DFT results

When the Mgᵢ defect in Zn₄SeS₃ [#215] (an ordered alloy) is calculated with DD-RSH-CAM (remark: the guest may have taken a host atom's site), the distance from the Mg atom to its nearest neighbour, S (charge 0) is 2.39 Å.